Simulation summary

The band of the antisymmetric C-H stretch of CH2 bonded to C and O (the higher in wavenumber of 2 such; one mode per cell) at the reacting site after the step O-HfCl3* + glycol → O-HfCl2(OCH2CH2OH)* + HCl (earlier: HfCl4 binds at O-H and loses Cl as HCl) on α-cristobalite SiO2(101) with 4.9 single silanols per nm² (1.6 nm² cell) was studied in r²SCAN+rVV10 (remark: the product may have lower forms), where its average length of the stretching bonds equals 1.094 Å and its k∥ (Cartesian, interatomic, along the bond) equals 29.9 eV/Å².